Simulation summary

formula  system  method  remark  result
amorphous In-Ga-Zn oxide (In:Ga:Zn = 3:2:1)  O atom (bonded to 2 In and 1 Zn; to 3 In without the defect; 3.32 Å from the defect) at an O vacancy (charge 0; the missing O was bonded to 4 In; nearest metals In at 1.7 Å, In at 2.1 Å, In at 2.1 Å, In at 2.3 Å and Ga at 3.3 Å)  r²SCAN  not checked against measurements; a learned potential made the glass; with the core hole its sign may differ  initial-state O 1s binding-energy shift (relative to its element's mean in the defect-free film) -0.10 eV; initial-state O 1s binding-energy shift (relative to the same atom without the defect) 0.30 eV
dissociation of adsorbed SiH₂Cl₂ into adsorbed SiH₂Cl and adsorbed Cl on the Si-terminated (111) surface of CoSi₂ precovered with 3.4 ethylcyclopentadienyl (EtCp) per nm²  surface cell area 1.49 nm²  harmonic transition-state theory on optB88-vdW//rev-vdW-DF2  the same calculation in rev-vdW-DF2 missed its lab check on clean surfaces' barriers; the layer rearranges into a lower form than its reference; the layer has a lower arrangement that the search missed; only an estimate, as no saddle converged  log10 of the backward rate constant in s⁻¹ (300 °C, per site at unit coverages) -0.8